Computed values

Within r²SCAN with HSE06 band edges, Mg vacancy in Mg2ZnP2 (P3m1) (site 1b at 1/3 2/3 0.36, in the growth that favours it most) (remark: further charges may be stable) is found to have a defect formation energy ΔH$_D$,q (q = +2, E$_F$ = E$_V$) of 1.85 eV, a defect formation energy ΔH$_D$,q (q = +1, E$_F$ = E$_V$) of 2.50 eV and a defect formation energy ΔH$_D$,q (q = -2, E$_F$ = E$_V$) of 2.21 eV.
Within r²SCAN with HSE06 band edges, a nitrogen dopant on an oxygen site (N$_{\mathrm{O}}$) in LiGeBO$_4$ (I$\bar{4}$, no. 82) is found to have an E(0/-) - E$_{VBM}$ of 3.53 eV and an E$_{CBM}$ - E(0/-) of 3.25 eV.
When Te (P3121) is measured, the ionisation energy is 4.9 eV (photoemission threshold). Within r²SCAN+rVV10, tellurium(11$\bar{2}$0) (R$\bar{3}$, no. 148) (outermost layer Te, subsurface Te and Te, from the bulk band edges) is found to have an E$_{vac}$ − E$_{VBM}$ of 4.74 eV.
The lithium–scandium complex (Li$_{\mathrm{Al}}$–Sc$_{\mathrm{Al}}$) in aluminum nitride was studied in r²SCAN, where its E(+/0) - E$_{VBM}$ equals -0.01 eV, its E(0/-) - E$_{VBM}$ equals 0.66 eV and its E(-/2-) - E$_{VBM}$ equals 1.31 eV.
Within r²SCAN with HSE06 band edges, B vacancy in CaGaO(BO3) (Ccc2) (in the growth that favours it most) is found to have a midgap formation energy of 4.43 eV.
Within r²SCAN+rVV10, Ba$_2$GeSb$_4$S$_{10}$(001) (P4$_2$/mbc, no. 135) (outermost layer 2 S, subsurface Ba$_2$Ge, from the bulk band edges) is found to have an EA of 4.31 eV.
Within HSE, CuPS$_3$(101) (P4$_2$/mnm, no. 136) (outermost layer S, subsurface Cu, from the bulk band edges) is found to have an EA of 3.78 eV.
Ba$_2$ZnS$_3$(100) (Pnma, no. 62) (outermost layer Ba, subsurface S and S, from the bulk band edges) was studied in r²SCAN+rVV10, where its EA equals 1.70 eV.
Within r²SCAN, skutterudite iridium triphosphide(110) (outermost layer a half-occupied layer of P, subsurface 2 P) is found to have a mean surface excess energy per unit area of 1.82 J/m2 and an azimuthally averaged mean surface stress (tensile > 0) of 0.5 N/m.
Sc$_5$RuGa$_4$(001) (P4/mmm, no. 123) (outermost layer Sc, subsurface Ru) was studied in r²SCAN, where its workfunction equals 3.02 eV.
Within r²SCAN+rVV10, Ir(SH)S (R3m, no. 160) is found to have an exfoliation energy of 38.8 meV Å⁻², an E$_{exfoliation}$ of 109 meV atom⁻¹, an exfoliation energy relative to a lower-energy bulk stacking of 42.8 meV Å⁻² and a vacuum potential jump across the isolated layer of 3.35 eV.
The (110) surface of NaAuO2 (Cmcm) (ending in Na over 2 O) was studied in r²SCAN, where its calculated surface bandgap E$_g$ equals 1.48 eV.
Within r²SCAN with HSE06 band edges, the hydrogen interstitial (H$_{\mathrm{i}}$) in tin disulfide (Fd$\bar{3}$m, no. 227) (growth conditions giving the lowest defect formation energy) is found to have a defect formation energy ΔH$_D$,q (q = +1, E$_F$ = E$_V$) of -0.53 eV, a defect formation energy ΔH$_D$,q (q = 0, E$_F$ = E$_V$) of 1.50 eV and a defect formation energy ΔH$_D$,q (q = -1, E$_F$ = E$_V$) of 3.70 eV.
La$_3$Mn$_2$Sb$_3$O$_{14}$(10$\bar{1}$4) (R$\bar{3}$m, no. 166) (outermost layer a half-occupied layer of O, subsurface La$_2$Sb$_2$O$_6$, from the bulk band edges) was studied in r²SCAN+U, where its E$_{vac}$ − E$_{VBM}$ equals 5.57 eV.
Within r²SCAN, the (10-10) surface of BaNi9P5 (P63/mmc) (ending in half a plane of P over 2 Ni) is found to have a mean surface excess energy per unit area of 1.64 J/m2 and an azimuthally averaged mean surface stress (tensile > 0) of 0.6 N/m.
selenium monosulfide(001) (Fddd, no. 70) (outermost layer Se, subsurface 2 S, from the bulk band edges) was studied in r²SCAN+rVV10, where its EA equals 3.79 eV.
Within r²SCAN with HSE06 band edges, an erbium dopant on a strontium site (Er$_{\mathrm{Sr}}$) in paracelsian-type SrGa$_2$Si$_2$O$_8$ is found to have a ZPL for capture of a valence-band hole (initial charge state 0) of 5.03 eV, a relaxation energy for hole capture in charge state 0 of 2.13 eV, an avg. phonon energy (h⁺ capture at q = 0) of 56 meV, a lower bound to the Huang-Rhys S factor for hole capture at a centre in charge state 0 of 37.9, a classical barrier for nonradiative hole capture in charge state 0 of 0.99 eV and a PL peak position for radiative hole capture by the 0 charge state of 2.90 eV.
Within r²SCAN, SrMnSbF(110) (P4/nmm, no. 129) (outermost layer a half-occupied layer of MnF, subsurface SrSb, from the bulk band edges) is found to have an E$_{vac}$ − E$_{VBM}$ of 3.84 eV.
Y$_2$CrO$_6$(110) (C2/c, no. 15) (outermost layer O (out of 4 O), subsurface O, Cr, O, 3 O (out of 4 O) and Y, from the bulk band edges) was studied in r²SCAN, where its E$_{vac}$ − E$_{VBM}$ equals 8.17 eV.
Within r²SCAN, a dilute oxygen dopant on a boron site (O$_{\mathrm{B}}$) in β-molybdenum diboride (R$\bar{3}$m, no. 166) is found to have a heat of solution ΔH$_{sol}$ at the solubility limit of 4.99 eV and a volume difference relative to the pure host of 3.3 Å³ per solute atom.
The (110) surface of rock-salt BaSe (Fm-3m) (ending in BaSe over BaSe) was studied in r²SCAN+rVV10, where its occupied surface-state energy relative to the VBM equals 0.55 eV and its direction-averaged surface stress (tensile positive) equals 0.5 N/m.
Within r²SCAN, Mg$_3$W$_2$Al$_{18}$(100) (Fd$\bar{3}$m, no. 227) (outermost layer 4 Al, subsurface Al and, on the other side, outermost layer 2 Al, subsurface MgAl$_4$) is found to have a mean surface excess energy per unit area of 1.21 J/m2 and an azimuthally averaged mean surface stress (tensile > 0) of 2.4 N/m.
Within r²SCAN, F on O's site next to N on O's site in β-Ga2O3 (C2/m) (remark: F_O–N_O(+4) may not be converged) is found to have an E(4+/2+) - E$_{VBM}$ of -0.29 eV.
Within HSE, the phosphorus–carbon complex (P$_{\mathrm{Si}}$–C$_{\mathrm{i}}$) in silicon is found to have a pair binding energy for P$_{\mathrm{Si}}^{•}$ + C$_{\mathrm{i}}^{×}$ → (P$_{\mathrm{Si}}$–C$_{\mathrm{i}}$)$^{•}$ (positive means attraction) of 0.29 eV, a pair binding energy for P$_{\mathrm{Si}}^{•}$ + C$_{\mathrm{i}}$′ → (P$_{\mathrm{Si}}$–C$_{\mathrm{i}}$)$^{×}$ (positive means attraction) of 1.04 eV and a pair binding energy for P$_{\mathrm{Si}}^{•}$ + C$_{\mathrm{i}}$′ + e⁻ → (P$_{\mathrm{Si}}$–C$_{\mathrm{i}}$)′ (positive means attraction) of 1.47 eV.
Within PBE0, the sodium–vacancy complex (Na$_{\mathrm{Zn}}$–V$_{\mathrm{O}}$) in zinc oxide is found to have an E(+/-) - E$_{VBM}$ of 2.54 eV.
rock-salt chromium nitride(311) (Fm$\bar{3}$m, no. 225) (outermost layer a half-occupied layer of N, subsurface Cr) was studied in r²SCAN, where its local moment on the chromium atoms nearest the surface equals 1.97 Bohr magnetons.
A fluorine dopant on an oxygen site (F$_{\mathrm{O}}$) in potassium beryllium phosphate (Pna2$_1$, no. 33) (4a site at (0.01, 0.59, 0.01)) was studied in r²SCAN with HSE06 band edges, where its spectral width of the emission at T = 300 K (h⁺ capture, initial q = -1) equals 0.92 eV.
The (100) surface of Mg2HgZn2Se5 (I-4m2) (ending in Mg2HgZn2Se5 over Mg2HgZn2Se5) was studied in r²SCAN+rVV10, where its direction-averaged surface stress (tensile positive) equals 0.3 N/m.
Within HSE, a silicon-on-sulfur antisite defect (Si$_{\mathrm{S}}$) in silicon disulfide (P2$_1$/c, no. 14) (site multiplicity 4, Wyckoff letter e, coordinates 0.23 0.61 0.51) (remark: further charges may be stable) is found to have an E(4+/3+) - E$_{VBM}$ of 0.13 eV, an E$_{CBM}$ - E(4+/3+) of 3.95 eV, an E(3+/2+) - E$_{VBM}$ of 0.17 eV, an E$_{CBM}$ - E(3+/2+) of 3.92 eV, an E(2+/+) - E$_{VBM}$ of 0.84 eV and an E$_{CBM}$ - E(2+/+) of 3.24 eV.
Within r²SCAN, the (101) surface of Ag2CdGeS4 (I-42m) (ending in half a plane of Cd over S) is found to have a mean surface excess energy per unit area of 0.46 J/m2 and an azimuthally averaged mean surface stress (tensile > 0) of -0.1 N/m.
Within HSE, CaGe$_3$Br$_8$ (R$\bar{3}$m, no. 166) is found to have a calculated single-layer band gap of 3.39 eV.
Within r²SCAN with HSE06 band edges, a zinc-on-calcium antisite defect (Zn$_{\mathrm{Ca}}$) in CaZnF$_4$ (I4$_1$/a, no. 88) (remark: further charges may be stable) is found to have a number of unpaired electrons in the +1 charge state of 1 and a number of unpaired electrons in the 0 charge state of 0.00.